We ran RPBE on the fcc Rh Σ9 (221)[1-10] symmetric tilt GB (remark: the same calculation in r2SCAN missed its lab check) and found that its grain boundary energy is 1.069 J/m².
When gaseous GaEt3(SMe2) is calculated with PBE0-D3(BJ), the Ga-C bond length (central atom to ligand) is 1.990 Å, the Ga-S bond length (central atom to ligand) is 2.595 Å, the intrinsic atomic orbital charge on the central Ga is 0.69 e and the q$_{Bader}$(Ga), central atom is 1.28 e.